DFT results

We ran transition-state theory on rev-vdW-DF2//r2SCAN+rVV10 on the reaction Ru(dmbd)(CO)3 → Ru(dmbd)(CO)2* + CO (Ru(dmbd)(CO)3 = tricarbonyl(2,3-dimethylbutadiene)ruthenium) on Si(100)-(2×1), with one Cl on each dimer atom (1.18 nm² cell, gas at 10 Pa) (remark: this method missed its lab check on sticking probabilities; the saddle may be that of another motion) and found that its activation energy of the reaction from the adsorbed state, from the local Arrhenius slope at 250 °C is 1.80 eV, its common logarithm of the forward reaction rate coefficient (per second, from the adsorbed state) at 250 °C is -3.3, its log10(k_rev/s⁻¹) at 250 °C is 9.6 and its log10 of the reaction probability per impingement at T = 250 °C is -17.6. We ran vdW-DF2 on TiN(111) with 1 ML O on the next N sites, H on 1/3 of the O, and adsorbed O3 (intact molecule, surface coverage 1.08 nm^-2) (remark: not checked against measurements; an idealized termination; at best metastable, as a reacted form is lower in r2SCAN+rVV10; a bond of the surface opens) and found that its adsorption energy (negative if bound) is -4.14 eV.